Formula	Space group	System	Functional	Remark	Result
La₂Pd₂PAsO₂	P4mm, No. 99	tin at the arsenic position (SnAs), 1 out of 4	r2SCAN meta-GGA	-	substitution energy 0.30 eV
YSc₄AlN₆	C2/m, No. 12	-	DFT (PBEsol)	-	lowest optical phonon at the zone centre (negative if imaginary) -138.6 cm⁻¹
RhCo	P-3m1	-	r2SCAN meta-GGA	-	magnetic moment 1.11 μB per atom
RuPtNiAl₃	P4mm, No. 99	-	HISS	-	density of states within about 0.2 eV of the Fermi level 0.199 states/eV per atom
In5GaAs6	P3m1	neutral In vacancy (site 1 of 5), 36-atom cell, from the pure elements	vdW-DF2	doubtful: it includes the strain energy of another functional's geometry	formation energy 1.29 eV
NiAl₆ (0001) surface	R3̄, No. 148	11.2 Å thin film	r2SCAN meta-GGA	-	mean distance to the nearest neighbour 2.628 Å; distance between the film's outermost nuclei 8.989 Å; shortest distance between two atoms 2.489 Å
Ta₅Co (010) surface	Cmmm, No. 65	13.3 Å thin film	r2SCAN meta-GGA	-	surface energy 2.69 J/m²
nickel trifluoride (112̄0) surface	R3̄, No. 148	9.6 Å thin film	HSE06 hybrid DFT	-	ionization energy 10.17 eV
B4CO4	-	(110) film, about 12 Å thick (on the ordered crystal's own axes), with S for the outermost O	DFT (PBEsol)	-	electron affinity 4.21 eV
Zr₆PdSe₂	P6̄2m, No. 189	-	TM	doubtful: it includes the strain energy of another functional's geometry	formation energy -0.79 eV per atom
bismuth oxyselenide	I4/mmm, No. 139	-	HSE06 hybrid DFT	-	computed widest gap near the Fermi level 1.134 eV; computed gap between filled and empty levels 1.134 eV
AgZnPS₄ (100) surface	I4̄, No. 82	11.3 Å thin film	DFT (PBEsol)	-	electron affinity 3.69 eV
NbIn	I4/mmm, No. 139	thallium at the indium position (TlIn), 1 out of 12	r2SCAN meta-GGA	-	substitution energy 0.52 eV
FeCo4	-	(0001) film, about 8 Å thick ({111} on the underlying cubic axes), with Ni for the outermost Co	r2SCAN meta-GGA	-	work function 4.28 eV
Ti₃Nb₃GeSi₂	P6̄2m, No. 189	-	DFT (PBEsol)	-	elastic constant C33 250.1 GPa; elastic constant C44 106.4 GPa; Poisson's ratio (Hill average) 0.286; longitudinal speed of sound in a polycrystal 6.766 km/s; transverse speed of sound in a polycrystal 3.706 km/s; elastic Debye temperature 491.0 K
CaCrMnP₂	I4̄m2, No. 119	sodium at the calcium position (NaCa), 1 out of 5	DFT (PBEsol)	-	substitution energy 1.71 eV
Ga8Te3Se4S	P1	Bi substituting for Se (site 3 of 4), 1 in 8	DFT-LDA	-	computed gap between filled and empty levels 0.000 eV
La₃CuO₆	P2/m, No. 10	-	DFT (PBEsol)	-	bulk modulus 130 GPa
PdAu2Sn4	C2/m	(110) surface, 7.8 Å film	HSE06 hybrid DFT	-	computed band gap 0.00 eV
silica	I4̄2d, No. 122	iron at the silicon position (FeSi), 6.25% Fe-doped	optPBE-vdW	-	net spin moment of the cell 3.999 μB; largest spin moment on one atom 3.083 μB
Ti₂AlC MAX phase	P6₃/mmc, No. 194	magnesium at the titanium position (MgTi), 1 out of 16	HSE06 hybrid DFT	-	density of states within about 0.4 eV of the Fermi level 0.288 states/eV per atom
Ti₂Al	Pnma, No. 62	-	MS-B86bl	doubtful: it includes the strain energy of another functional's geometry	formation energy -0.30 eV per atom
FeAlGe	P4₂/mmc, No. 131	nickel at the iron position (NiFe), 1 out of 8	DFT (PBEsol)	-	density of states within about 0.4 eV of the Fermi level 0.621 states/eV per atom
CdI2-type hafnium disulfide	-	nanosheet, 2L	DFT-LDA	-	electron effective mass 0.43 electron masses